La2PdPt4Si3 (P-4m2) was studied in r2SCAN, where its EFG Vzz (La) equals 5.11 ×10²¹ V/m², its quadrupole asymmetry parameter for lanthanum equals 0.70, its magnitude of the La quadrupole coupling constant equals 25.4 MHz, its maximum lanthanum nuclear quadrupole resonance (NQR) frequency equals 5.17 MHz, its EFG Vzz (Pd) equals 2.51 ×10²¹ V/m² and its quadrupole asymmetry parameter for palladium equals 0.00. Within r2SCAN, Y5Pd4Pt (P4/mmm) is found to have a ρλ figure of merit along the worst transport axis of 11.3 ×10⁻¹⁶ Ω m². Within r2SCAN, Sr3Zn8Al3 (Immm) is found to have an absorption cross section per particle volume (C_abs/V) for a small sphere immersed in water, 400 to 700 nm of 14 μm²/μm³ and an absorption cross section per particle volume (C_abs/V) for a small sphere immersed in water, 700 to 1350 nm of 3.7 μm²/μm³. Ca₂PbOsO₆ (R3) was studied in r2SCAN, where its plasma energy ħω_p equals 0.96 eV, its RMS Fermi velocity equals 1.19 ×10⁵ m/s, its ρ0 × λ equals 68.3 ×10⁻¹⁶ Ω m², its min. plasma freq. equals 0.93 eV, its maximum Drude plasma frequency equals 1.01 eV and its ρλ product along the best axis equals 68.0 ×10⁻¹⁶ Ω m².